Computed values

ordered Hf₀.₅Zr₀.₅O₂ (space group Pc), defect pair of a substitutional lanthanum impurity at the zirconium site and a hydrogen interstitial defect, polar orthorhombic phase, Hf and Zr in alternate (001) planes, charge -1, spin 1/2, about C1 symmetry, nucleus: Zr with 7 O at 2.12 to 2.38 Å and 1 H at 2.43 Å, with the most spin; r²SCAN on HSE06 geometries (remark: this charge is never the stable one); Voronoi spin population of the atom 0.398 electrons
amorphous indium gallium zinc oxide with an atomic ratio of In:Ga:Zn = 2:3:1, O atom (neighbours Ga at 1.87 Å (which has 4 O), Ga at 1.87 Å (4 O), Ga at 1.92 Å (4 O)), defect-free, melt-quenched sample 8; LAK ΔSCF on r²SCAN geometries (remark: not checked against measurements; a learned potential made the glass); O 1s binding energy relative to the average for oxygen in the defect-free film 0.68 eV
gallium zinc oxide (amorphous, 1 Ga per 1 Zn), O atom (neighbours Ga at 1.93 Å (which has 4 O), Ga at 1.94 Å (4 O), Ga at 1.97 Å (4 O), Zn at 2.20 Å (4 O); 1.89 Å from the defect) at an O vacancy (charge +2; the missing O was bonded to 2 Ga and 1 Zn; nearest metals Ga at 1.7 Å, Ga at 2.0 Å, Zn at 2.3 Å, Ga at 2.6 Å and Ga at 2.7 Å), 1 eV broadening, energies calibrated against the measured ZnO peak; r²SCAN with half a core hole (remark: not checked against measurements; a learned potential made the glass); O K-edge XAS peak cross-section (1st of 3 peaks) 1.19 Mb; cross section at the 2nd of 3 maxima in the O K-edge NEXAFS 1.51 Mb; photoabsorption cross-section σ at the 3rd of 3 O K-edge peaks 0.67 Mb
bare Pd(111) surface, C atom (bonded to H and 2 C, and to Pd of the surface; one of 3 alike) of intact adsorbed pyridine, at a coverage of 0.95/nm²; PBEsol ΔSCF on r²SCAN+rVV10 geometries (remark: its lab check passed, but had no case like this); C 1s core-level binding energy (CLBE, Fermi-level reference, aligned to one measured peak) 284.29 eV
β-Si3N4(0001) with 6.0 NH2 and 6.0 NH per nm², band of the N-H stretch of hydrogen-bonded NH2 bonded to Hf and Si (the higher in wavenumber of 2 such; one mode per cell) at the reacting site before the step N-H* + N-Hf(NH2)3* → (N)2Hf(NH2)2* + NH3 (earlier: HfCl4 binds at N-H and loses Cl as HCl, then NH3 replaces the grafted group's Cl with NH2, releasing HCl (three times)), 1.5 nm² cell; r²SCAN+rVV10 (remark: not checked against measurements); infrared intensity per cell for polarization perpendicular to the surface 14 km/mol
intermediate of the gas-phase ligand exchange MoCp2Cl2 + AlH3 → MoHCpCl2 + AlH2Cp, singlet state, old and new bonds both present; PW6B95-D3(BJ)//ωB97X-D3(BJ) (remark: not checked against measurements); enthalpy relative to the separated reactants at 298 K -7.3 kJ/mol
interstitial B at the coincidence interface of tetragonal MoSi₂(110) with Ti(0001), A = 0.71 nm² per solute, coincidence lattice of 4:9 surface meshes, azimuthal rotation 0.1°, Ti strained by 2.8% and 2.5%; GGA-PBEsol (remark: the same calculation in r2SCAN missed its lab check; an idealized interface, with no sites tried inside the Ti; a lower, rearranged form isn't counted; the conductor would break within itself first); Rice-Wang embrittlement energy per solute atom, signed negative for embrittlers and positive for cohesion enhancers, solute ending up on the Ti fracture surface -0.12 eV
HfB2 (space group P6/mmm), AlB2-type structure, in tension along [2-1-10], other stresses relaxed; RPBE (remark: past the first instability in r2SCAN); true tensile stress at 12.5% strain 45.9 GPa; true tensile stress at 15% strain 50.7 GPa; true tensile stress at 17.5% strain 53.9 GPa; true tensile stress at 20% strain 56.2 GPa; true tensile stress at 22.5% strain 57.3 GPa; true tensile stress at 25% strain 57.5 GPa
m-zirconium(IV) oxide, defect pair of a substitutional gallium impurity at the zirconium site and a substitutional nitrogen impurity at the oxygen site, charge +3, spin 1/2, on the O site with 3 Zr at a mean 2.09 Å, about C1 symmetry, nucleus: Zr with 7 O at 2.07 to 2.31 Å, 3.26 Å from the atom with the most spin; r²SCAN on HSE06 geometries; ⁹¹Zr nuclear quadrupole coupling constant (NQCC) -44.6 MHz; Voronoi spin population of the atom 0.013 electrons
N dangling bond backed by two Al and one Ga, with the N replaced by S, near the SiO₂/polar Al₀.₂₅Ga₀.₇₅N interfaces, N-face Al₀.₂₅Ga₀.₇₅N(0001̄)/SiO₂, interface no. 2, 1.0 Å on the Al₀.₂₅Ga₀.₇₅N side; HSE (remark: one site in one model); total spin magnetization in charge state +1 1 Bohr magnetons; minimum bond length at the S atom (S–Al bond), charge state +1 2.248 Å; atomic charge of S in the intrinsic atomic orbital basis, charge state +1 -0.02 e; largest Hirshfeld-projected spin on any one atom, an S atom, charge state +1 0.43 Bohr magnetons
indium gallium oxide (amorphous, 1 In per 1 Ga), Ga atom (bonded to 5 O; 2.51 Å from the defect) at interstitial H (charge +1; as a hydroxyl; nearest metals Ga at 2.4 Å, Ga at 2.5 Å, Ga at 2.5 Å, Ga at 2.6 Å and In at 3.2 Å); LAK on r²SCAN geometries (remark: such values missed their lab check; a learned potential made the glass); ⁷¹Ga quadrupole coupling C_Q (eQV_zz/h) -27.5 MHz
indium gallium zinc oxide (InGaZnO₄) (space group P2/m), defect pair of a substitutional lithium impurity at the zinc site and a substitutional silicon impurity at the gallium site, ordered cation arrangement, net magnetization 1 μB (q = +1), 0 μB (q = 0); DD-r²SCAN + one-dimensional multiphonon theory with HSE06 coupling (remark: from an extrapolated curve; such values missed their lab check badly, and real capture can be far faster); hole-capture cross section of the 0 charge state at 300 K, direct multiphonon process 4.2e-16 cm²
polar orthorhombic hafnium(IV) oxide (space group Pca2₁), defect pair of a substitutional fluorine impurity at the oxygen site and a substitutional scandium impurity at the hafnium site, S = 1/2 center of charge -1 and roughly C1 symmetry, on the O site coordinated by 3 Hf at 2.10 Å on average; PBEsol on HSE06 geometries (remark: this charge is never the stable one; the electron may be partly the host's own); N↑ − N↓ summed over all F atoms 0.07 electrons; N↑ − N↓ summed over all Hf atoms 0.60 electrons; N↑ − N↓ summed over all O atoms 0.32 electrons; N↑ − N↓ summed over all Sc atoms 0.01 electrons
P42/nmc ZrO₂ with 1.56% of the anion sites occupied by N and 1.56% by Cl, variable-cell relaxation to zero stress, Zr₃₂O₆₂NCl supercell; r²SCAN+rVV10 (remark: not checked against measurements); shortest axis of the pseudocubic unit cell 5.110 Å; second-longest pseudocubic lattice parameter 5.115 Å; longest pseudocubic lattice constant 5.244 Å
cubic boron monoarsenide (space group F4̄3m), defect pair of a substitutional beryllium impurity at the boron site and a substitutional silicon impurity at the boron site, energetically preferred configuration in each charge state; r²SCAN (remark: not checked against measurements); algebraically smallest eigenvalue of Pij, the elastic dipole tensor, in the 0 charge state (positive if the crystal expands) 16.0 eV; middle principal value of the elastic dipole tensor Pij at q = 0 (positive = expands the crystal) 17.2 eV; highest principal component of the elastic dipole tensor, P_max (charge state 0, positive for expansion of the host) 17.4 eV
α-Al2O3 (space group R-3c), Hf on Al's site next to interstitial O, in its lowest form at each charge; HSE (remark: not checked against measurements); lowest principal value of the force dipole tensor at defect charge q = +1, Fermi level at the top of the valence band (positive when it dilates the crystal) 18.6 eV; median eigenvalue of Pij for q = +1 and EF = Ev (positive = lattice expansion) 28.5 eV; largest elastic dipole eigenvalue at charge +1, Fermi energy at the valence-band maximum (positive if the lattice expands) 45.9 eV
gaseous Cu(PH3), name: (phosphine)copper; binary-encounter-Bethe (BEB) theory on G0W0 levels//ωB97X-D3(BJ) (remark: not checked against measurements); electron collisional ionisation rate coefficient in a Maxwellian plasma with kT_e = 2 eV 2.1e-15 m³/s; electron collisional ionisation rate coefficient in a Maxwellian plasma with kT_e = 3 eV 7.8e-15 m³/s; electron collisional ionisation rate coefficient in a Maxwellian plasma with kT_e = 5 eV 2.8e-14 m³/s; electron collisional ionisation rate coefficient in a Maxwellian plasma with kT_e = 10 eV 9.4e-14 m³/s
tetragonal (P42/nmc) Hf0.5Zr0.5O2 with Ge on 3.12% of the cation sites and Ti on 3.12% of the cation sites, stress-free, one quasi-random Hf15Zr15GeTiO64 cell; HSE06 on r²SCAN+rVV10 geometries (remark: not checked against measurements); top of the occupied states relative to that of the polar Pca2_1 phase, anion-aligned -0.11 eV; CBM position referenced to the CBM of the polar Pca21 phase, using anion alignment 0.32 eV
hydroxylated α-cristobalite SiO₂(101) (single silanols, 4.9 OH/nm²), band of the bend of OH bonded to Si (mixed with the bend of CH bonded to two C and Ru; the 2nd highest in wavenumber of 3 such; one mode per cell) at the reacting site before the step O-Ru(C5H5)(CO)2* + H2O → O-Ru(OH)(CO)2* + CpH (earlier: RuCpEt(CO)2 binds at O-H and loses Et as C2H6), computational cell 1.6 nm² in area; r²SCAN+rVV10 (remark: not checked against measurements); infrared intensity per cell for polarization perpendicular to the surface 14 km/mol
amorphous indium gallium zinc oxide with an atomic ratio of In:Ga:Zn = 1:3:6, Ga atom (bonded to 4 O; 3.63 Å from the defect) at an O vacancy (charge +2; the missing O was bonded to 2 Ga and 2 Zn; nearest metals Zn at 2.1 Å, Ga at 2.5 Å, Zn at 2.5 Å, Ga at 3.3 Å and Ga at 3.3 Å); LAK on r²SCAN geometries (remark: such values missed their lab check; a learned potential made the glass; includes a lasting rearrangement of the glass); ⁷¹Ga quadrupole coupling C_Q (eQV_zz/h) -17.8 MHz
O interstitial near the SiO₂/4H-SiC(112̄0) interface, d = 7.4 Å into 4H-SiC (interface 2), q = 0: 1 C + 1 Si bonded, q = -2: 4 Si bonded; r²SCAN (remark: one site in one model; a metastable level in HSE06; the same calculation in HSE06 missed its lab check); defect level (-1/-2) above EV of 4H-SiC 1.26 eV
non-crystalline Ga₂O₃, reaction Ga-O + HBr → Ga-Br + H-O of one molecule with one Ga-O bond, at one 1.79 Å bond picked for a low transition state and for a low product, with the attacked Ga bonded to 4 O, and the leaving O to 2 Ga at an angle of 103° to the bond, in the product; r²SCAN+rVV10 (remark: a learned potential made the glass; other bonds change too; the molecule falls apart with no barrier; the attacked bond doesn't fully break); QTAIM charge of the attacked Ga center 1.92 e; Bader effective charge of the departing O atom -1.28 e; q_Bader(Br of the molecule) -0.61 e; AIM charge on the hydrogen atom being transferred 0.63 e
added carbon atom in amorphous Ta₄N, in one cell, at the highest saddle of the easiest endless path, with nearby atoms Ta 2.03, Ta 2.04, Ta 2.25, Ta 2.26, Ta 2.28 Å away, without zero-point energy; PBEsol on rescaled r²SCAN geometries (remark: not checked against measurements; the glass itself settled at a site, which makes this unsure; for H in metallic glasses such barriers are mostly above the measured ones; a learned potential made the glass); activation barrier for diffusion 2.38 eV
elemental silicon (Si), defect pair of a substitutional gold impurity and an oxygen interstitial defect, M_tot = 1 μ_B at q = 0, M_tot = 0 μ_B at q = -1; DD-r²SCAN (remark: such values missed their lab check); vertical emission energy for radiative electron capture at charge state 0 0.31 eV; vertical excitation energy from the defect level to the CBM, initial charge state -1 0.56 eV; vertical luminescence energy for valence-band hole capture, initial defect charge -1 0.59 eV; vertical photoionization energy for hole emission from charge state 0 0.83 eV
non-crystalline Sc₂O₃, one He atom, at one cell's bottleneck, in a ring of 3 Sc and 3 O atoms, centred 1.82 Å from the nearest atom of the undisturbed glass, closest contact He to O 2.01 Å; PBE0-D3(BJ) on r²SCAN+rVV10 geometries (remark: not checked against measurements; a learned potential made the glass); permeation barrier (highest point on the lowest-barrier path through the glass, relative to the free gas) 1.67 eV; diffusion activation energy ED (maximum along the most favourable pathway through the glass, measured from the most stable site) 1.06 eV
aqueous NbO(OH)₂-ONbO(OH)₂ + H₂O₂ reaction (Nb–O cleaved, etchant O–O bond preserved, Nb₂O₅ cluster model), 1 M etchant, 3 more waters treated explicitly, bond from the metal to the incoming group forms first; PBE0-D3(BJ)/SMD//B3LYP-D4 (remark: this method missed its lab check; another path, with a much lower barrier, may be taken instead; rough, as its top isn't a saddle; the metal has fewer neighbors than in many solids, so may react far more easily than its film; the metal may hold too few waters; ωB97M-V's barriers on metals are below measured ones; forms with a further bridge, which can be much lower, were left out); activation free energy at 25 °C (largest rise from the reactants or any earlier minimum) 31.4 kJ/mol; log10 of the Eyring rate constant per bond (s⁻¹) at 25 °C and 1 M etchant 7.3
wz-AlN:Zn,Hf with 16.7% Zn and 16.7% Hf as percentages of all cation sites, -1% biaxially strained (0001) film, disorder represented by a single Al₃₂Zn₈Hf₈N₄₈ SQS, concerted polarization flip through the flat-layered hexagonal structure; DFT-LDA (remark: not checked against measurements); energy barrier for polarization reversal 358.5 meV per formula unit; end-point energy difference of the switching path (final minus initial) at fixed dopant arrangement -8.4 meV per formula unit; ferroelectric polarization Ps along c, half of the total reversal 2P_s 127.3 μC cm⁻²
gas-phase reaction Rh(Me-amd)(C2H4)2 + NH3 → Rh(NH2)(C2H4)2 + HMe-amd, Me-amd: N,N'-dimethylacetamidinato; transition-state theory on r²SCAN-D4//PBE0-D3(BJ) (remark: not checked against measurements; the saddle lies below the separated products; the barrier from the reactants' complex may be much higher); log10 of the rate per molecule in s⁻¹ at a co-reactant partial pressure of 100 Pa and 300 °C -2.5; log10 of the rate per molecule in s⁻¹ at a co-reactant partial pressure of 100 Pa and 400 °C -0.7
In-substituted wurtzite Zn₀.₆₇Mg₀.₃₃O (cation-site fraction 4.17%) with compensating cation vacancies (cation-site fraction 2.08%), no applied stress, one quasirandom Zn₂₉Mg₁₆In₂O₄₈ supercell, single-domain homogeneous reversal by way of the h-BN-type structure; GGA-PBEsol (remark: the same calculation in r2SCAN+rVV10 missed its lab check; real films switch at far lower fields); intrinsic coercive field for forward switching, from the steepest slope of the energy path 9.0 MV/cm; intrinsic coercive field from max. dE/dP along the path, backward switching 7.9 MV/cm
GaF₃(011̄2) with a single GaF₃ unit added, reaction Ga(NH3)* + 3 F* → GaF3(NH3)(g) at the added Ga atom (originally bonded to 6 F), periodic surface cell, 2.01 nm² in area; rev-vdW-DF2//r²SCAN+rVV10 (remark: not checked against measurements); etch product desorption energy 2.47 eV
gaseous SiMe(vinyl), name: methyl(vinyl)silicon; binary-encounter-Bethe (BEB) theory on G0W0 levels//ωB97X-D3(BJ) (remark: not checked against measurements); total electron impact ionisation cross-section at 10 eV 0.469 Å²; total electron impact ionisation cross-section at 12 eV 1.29 Å²; total electron impact ionisation cross-section at 15 eV 2.81 Å²; total electron impact ionisation cross-section at 20 eV 5.73 Å²; total electron impact ionisation cross-section at 30 eV 9.59 Å²; total electron impact ionisation cross-section at 50 eV 12.2 Å²
a shorted capacitor of polar (Pca21) Hf0.5Zr0.5O2 (001) between Ta-ended TaN(111) electrodes, 8 cation planes thick, ordered alloy, rock-salt TaN strained to fit the film, abrupt single-domain model, polarization counted from cubic fluorite, with 1/2 O removed and 1/2 F added for each outermost cation at its top interface, at the bottom electrode; r²SCAN+rVV10 (remark: this method missed its lab check; an electrode reconstructed; includes any change in the interface's bonding); switching-induced shift of the electron injection barrier (P away from minus toward the electrode) -0.91 eV; λ_eff -0.065 Å